| formula | case | theory | remark | calculated mean energy of the majority-spin Ta d level in the gap above the valence band edge [eV] | calculated lower band edge of the majority-channel Ta d gap level with respect to the VBM [eV] | calculated majority-spin Ta d gap-level top, E − E_VBM [eV] | fractional occupation of the majority-spin Ta d level within the gap [%] | PDOS weight on Ta of the majority-spin Ta-d in-gap state [%] |
|---|---|---|---|---|---|---|---|---|
| rutile GeO₂ (P42/mnm) with Ta/(Ta+Ge) = 4.17% (1.5×10²¹ cm⁻³) | periodic charge-neutral doping, pristine r2SCAN lattice constants, SOC not included | HSE06 on r²SCAN geometries | not checked against measurements | 3.48 | 3.48 | 3.48 | 100 | 77 |